First-principles data

KLiTe in P-6m2 by DFT (PBEsol) -> incompressibility 19 GPa
Mo2WAl in Fm-3m by EAM (force field) -> incompressibility 189 GPa
Mg5S2Se2Te in R3m by DFT (PBEsol) -> incompressibility 48 GPa
Rh2Fe3 in I4/mmm by PET-OMat-S (machine-learned potential) -> incompressibility 183 GPa
Ca3YAu4Li4 in Cm by PET-MAD-S 1.6 (machine-learned potential) -> incompressibility 38 GPa
TiTaNbC3 in P4mm by PET-OMat-S (machine-learned potential) -> incompressibility 284 GPa
TiMoPtAl in Pmmm by EAM (force field) (remark: doubtful: it relaxed to a cell whose proportions differ from the given one's by over 8%) -> incompressibility 145 GPa
Tl3SbSe3 in R3m by DFT (PBEsol) -> incompressibility 23 GPa
La2YF3Br6 in C2/m by HSE06+D3(BJ) -> incompressibility 24 GPa
IrPt2Fe in Pmmm by PET-OMat-S (machine-learned potential) (remark: not the ground state) -> incompressibility 209 GPa
Ba2ZrNbO6 in Fm-3m by DFT (r2SCAN) -> incompressibility 174 GPa
Ca2BiSb2 in Immm by optB88-vdW -> incompressibility 41 GPa